- Ga6PAs5 [P3m1]: HSE06 computed minimum direct band gap 1.470 eV
- PbSe [P63/mmc]: GGA-PBEsol G_VRH 23.71 GPa, E_Hill 61.71 GPa, C11 66.57 GPa, C12 37.04 GPa, C13 42.98 GPa, C33 97.89 GPa; vs observed: PbSe (Fm-3m): shear modulus 25.3 GPa (300 K, ultrasonic pulse-echo), Young's modulus 65.2 GPa (300 K, from measured sound speeds, ultrasonic pulse-echo)
- ordered Rb2S0.5Se0.5 [P4/mmm]: r2SCAN+D4 total (electronic + ionic) dielectric constant 5.7
- ordered Mg0.5Hg0.5S [P3m1]: r²SCAN ρ_calc 4.927 g/cc, ⟨d_NN⟩ 2.493 Å, lattice parameter a 4.111 Å, c lattice constant 13.31 Å, avg. NN distance at the Mg site (4 neighbors) 2.472 Å